According to r2SCAN-L, Ge2TeS3 (space group C2) (remark: doubtful) has a direction-averaged hole mass mh (harmonic mean) of 1.442 mₑ.

According to r2SCAN, Bi3InSe6 (space group Cmc21) has a direction-averaged hole mass mh (harmonic mean) of 0.516 mₑ.